Calculated properties

According to r2SCAN+rVV10, CdC6H9N9·3H2O (Cc) has a shear modulus G of 8 GPa and an elastic modulus (E) of 21 GPa. According to r2SCAN, O5 W2 (Cmmm) has a shear modulus G of 87 GPa and an elastic modulus (E) of 233 GPa. According to r2SCAN, C3 Nb2 Ta1 (C2/m) has a shear modulus G of 220 GPa and an elastic modulus (E) of 538 GPa. According to r2SCAN+rVV10, CrB-type NiB has a shear modulus G of 124 GPa and an elastic modulus (E) of 324 GPa. According to r2SCAN+rVV10, Ba1 In1 (R-3m) has a shear modulus G of 10 GPa and an elastic modulus (E) of 25 GPa. At the r2SCAN+rVV10 level, Ge4 La3 Ru2 (C2/m) shows a shear modulus G of 42 GPa and an elastic modulus (E) of 109 GPa. At the r2SCAN level, Pd1 Si3 Y3 (C2/m) shows a shear modulus G of 66 GPa and an elastic modulus (E) of 162 GPa. At the r2SCAN+rVV10 level, CaMnC (P4/nmm) shows a shear modulus G of 45 GPa and an elastic modulus (E) of 111 GPa.